First-principles data

With DFT-HSE06, we obtain for trigonal Ga$_{3}$AlN$_{3}$As (P3m1, #156) a volume of 13.5 Å³/atom.